Calculated properties

gaseous Zn(SiMe3)⁻, singlet, anion of: (trimethylsilyl)zinc; ωB97X-D3(BJ); interatomic distance d(Zn-Si) 2.681 Å